HSE06 run on (100)-oriented Ru2V5 surface in C2/m, #12, 4.6 Å film finished: computed E_g = 0.00 eV
HSE06 run on CaV2O6 in C2/m, Cr substituting for V, 1 in 6 finished: computed HOMO-LUMO gap = 3.292 eV, total magnetization of the cell = 1 μB, largest single-site spin moment (m_max) = 0.855 μB
PBEsol run on SnAl2MgO6 in R3, #146 finished: volume = 9.8 Å³ per atom
r2SCAN run on Al3NiPt in P3m1, #156, Pt-site Fe (Fe_Pt), 1 in 6 finished: length of lattice vector a = 4.095 Å, lattice constant c = 5.018 Å, avg. dopant–NN distance (11 neighbors) = 2.543 Å, ΔV_atom/V_atom = -1.311 %
HSE06 run on KMnTe2 in I-4m2, (100) surface, 8.5 Å film (remark: doubtful) finished: electron work function = 4.66 eV
BEEF-vdW run on Au4NbTa in Cmmm, #65 finished: electronic DOS in a window of about ±0.4 eV centered on the Fermi energy = 0.387 states/eV per atom, alloy formation enthalpy from the P6/mmm parent compounds NbAu2 and TaAu2 = -2.793 meV/atom
LDA run on Mn2CaAs2 in P-3m1, #164, As-site Te (Te_As), 1 in 12 finished: computed HOMO-LUMO gap = 0.000 eV
HSE06 run on (010)-oriented HfTlSe2Cl surface in P21/m, #11, 11.3 Å film finished: CBM depth below vacuum = 3.58 eV
HSE06 run on Rh3IrCa2 in R-3m, #166, neutral Rh-site vacancy (V_Rh), 24-atom cell (remark: doubtful: the average over energy may be far from the value at the Fermi level itself, and can even change the other way) finished: electronic DOS in a window of about ±0.4 eV centered on the Fermi energy = 0.476 states/eV per atom
PBEsol run on SnGa2Ag9 in P4/mmm, #123, Ag-site Pd (Pd_Ag) (site 2 of 4), 1 in 18 (remark: doubtful) finished: substitutional energy = -0.76 eV
vdW-DF-cx run on In7Rh4Y3 in P-1, #2 finished: electronic DOS in a window of about ±0.4 eV centered on the Fermi energy = 0.568 states/eV per atom
BEEF-vdW run on NiFeCo2 in Pmm2, #25 finished: electronic DOS in a window of about ±0.4 eV centered on the Fermi energy = 1.059 states/eV per atom, spin polarization near the Fermi level = -64.95 %, largest single-site spin moment (m_max) = 2.570 μB
HSEsol run on (110)-oriented Ti3GeC surface in Cmcm, #63, 6.0 Å film (remark: doubtful: it includes the strain energy of another functional's geometry) finished: surface formation energy = 2.79 J m-2
optB86b-vdW run on α-cristobalite GeO2 in P41212, (101) surface, 4.1 Å film finished: VBM depth below vacuum = 8.43 eV
r2SCAN run on (100)-oriented Nb5HfC4 surface in C2/m, #12, 6.6 Å film (remark: doubtful) finished: electronic DOS in a window of about ±0.2 eV centered on the Fermi energy = 0.866 states/eV per atom
r2SCAN run on NiPd2Te6 in C2/m, #12 finished: electronic DOS in a window of about ±0.2 eV centered on the Fermi energy = 0.440 states/eV per atom
HSE03 run on AgC2S2O6F6 in P-1, sheet, 2 layers finished: electronic DOS in a window of about ±0.2 eV centered on the Fermi energy = 0.105 states/eV per atom
r²SCAN+D3(BJ) run on RhSbSe4 in C2/m, #12, nanosheet, 1 layer finished: formation energy per atom = -0.31 eV atom⁻¹
HSE06 run on (11-20)-oriented Al2Ni3PdHf2 surface in P3m1, #156, 6.1 Å film finished: computed E_g = 0.00 eV
PBEsol run on La4NS3Cl3 in P63mc, #186, N-site As (As_N), 1 in 4 finished: substitutional energy = 3.89 eV
r2SCAN run on BiInO3 in R3c finished: length of lattice vector a = 5.862 Å, lattice constant c = 14.61 Å
r2SCAN run on Ni3Sn4 in R-3m finished: length of lattice vector a = 4.101 Å, lattice constant c = 26.23 Å, ρ = 8.485 g/cc, mean distance to the closest neighbouring atom = 2.559 Å, minimum atomic pair distance r_min = 2.496 Å; vs observed: Ni3Sn4 (C2/m): density = 8.65 g/cm³ (298 K)
r²SCAN+rVV10 run on (010)-oriented Na2CsH2F surface in Immm, #71, 4.6 Å film finished: surface formation energy = 0.29 J m-2
r2SCAN run on NbSn3S8 in P2/m, sheet, 1 layer finished: electron work function = 5.77 eV
r2SCAN run on (110)-oriented Cd2BeO3 surface in Cmc21, #36, 15.0 Å film finished: VBM depth below vacuum = 5.54 eV
r2SCAN run on (001)-oriented CoTiP surface in Pnma, #62, 6.8 Å film finished: electron work function = 3.82 eV
PBE0 run on Ag2GeTe3 in Cc, Nb substituting for Ge, 1 in 6 finished: total magnetization of the cell = 1 μB, largest single-site spin moment (m_max) = 0.689 μB
PBEsol run on InRbAs in C2/m, #12, In-site Si (Si_In), 1 in 12 (remark: doubtful) finished: substitutional energy = 0.94 eV
PBEsol run on Zn4SSePoTe in I-4, #82 finished: electron band mass = 0.06 m₀
MACE-MPA-0+D3(BJ) (machine-learned potential) run on InGa7TeSe7 in P3m1, neutral In-on-Ga antisite (site 4 of 7), 48-atom cell, from the pure elements finished: defect formation enthalpy ΔH_f = 0.24 eV
PBEsol run on (001)-oriented TlSrO2Br surface in P21/m, #11, 16.4 Å film finished: CBM depth below vacuum = 3.65 eV
PET-OMat-S (machine-learned potential) run on AlGaPd6Ba2 in R-3, #148 (remark: without LO-TO splitting) finished: maximum zone-center phonon frequency (no LO-TO splitting) = 329 1/cm